{"compound": "non-polar orthorhombic HfO₂ (space group Pbcn) co-doped with 6.25 cat.% Sc and 6.25 cat.% P", "system": "zero stress, one Hf₂₈Sc₂P₂O₆₄ special quasirandom structure (SQS)", "method": "r2SCAN+rVV10", "effective coordination number (ECN) of Sc": 5.8, "average bond length of Sc [Å]": 2.090, "effective coordination number (ECN) of Hf": 5.7, "average bond length of Hf [Å]": 2.075, "effective coordination number (ECN) of P": 5.7, "average bond length of P [Å]": 1.742}
{"compound": "Sc- and V-codoped o-HfO₂ (Pca2₁), Sc at 3.12% and V at 3.12% of the cation sublattice", "system": "zero stress, one Hf₃₀ScVO₆₄ special quasirandom structure (SQS)", "method": "r2SCAN+rVV10", "effective coordination number (ECN) of Sc": 6.6, "average bond length of Sc [Å]": 2.154, "effective coordination number (ECN) of Hf": 6.7, "average bond length of Hf [Å]": 2.126, "effective coordination number (ECN) of V": 4.9, "average bond length of V [Å]": 1.856}